DD-RSH-CAM run on GaAl7N8 (No. 8), C atom occupying an Al lattice site, an ordered alloy, on the 4b site with 4 N neighbours at a mean 1.89 Å (remark: this method missed its lab check on levels) finished: zero phonon line (hole capture at charge 0) = 4.25 eV, relaxation energy (hole capture at charge 0) = 1.13 eV, mean phonon energy (hole capture at charge 0) = 84 meV, classical barrier to nonradiative capture (hole capture at charge 0) = 2.14 eV, emission peak if radiative (hole capture at charge 0) = 3.12 eV, emission width at 300 K (hole capture at charge 0) = 0.75 eV
DD-RSH-CAM run on 2H-tungsten disulfide, Sb atom occupying a W lattice site (remark: this method missed its lab check on levels) finished: zero phonon line (electron capture at charge 0) = 1.32 eV, relaxation energy (electron capture at charge 0) = 0.06 eV, emission peak if radiative (electron capture at charge 0) = 1.26 eV, emission width at 300 K (electron capture at charge 0) = 0.13 eV
HSE06 run on AlN (aluminum nitride), La atom occupying an Al lattice site finished: zero phonon line (electron capture at charge +1) = 5.02 eV, relaxation energy (electron capture at charge +1) = 0.79 eV, mean phonon energy (electron capture at charge +1) = 74 meV, lower bound on the Huang Rhys factor (electron capture at charge +1) = 10.7, classical barrier to nonradiative capture (electron capture at charge +1) = 5.66 eV, emission peak if radiative (electron capture at charge +1) = 4.23 eV
r2SCAN with HSE06 band edges run on ZnO (zinc oxide), C in an interstitial position (remark: a lower state may be missing) finished: zero phonon line (hole capture at charge +1) = 1.47 eV, relaxation energy (hole capture at charge +1) = 0.88 eV, mean phonon energy (hole capture at charge +1) = 88 meV, classical barrier to nonradiative capture (hole capture at charge +1) = 0.10 eV